Simulation summary

We ran r2SCAN on Al₃InSbAs₃ (P3m1) (+1% isotropic strain within the (0001) plane) and found that its atomic volume is 26 A^3/atom.
We ran r2SCAN on SnInTi (Cmcm) (at the lattice parameters of ZrInSn) and found that its average nearest-neighbor distance ⟨dNN⟩ is 2.971 Å and its Ti-site bond length averaged over the 12 nearest neighbours is 3.202 Å.
We ran r2SCAN on Ni₂RhCr (F222) (-2.4% isotropic strain within the (001) plane) and found that its atomic volume is 12 A^3/atom.
When BiAlPb₂O₆ (Fm-3m) is calculated with r2SCAN (remark: doubtful), the hole conductivity effective mass (directional harmonic mean) is 1.384 m_0.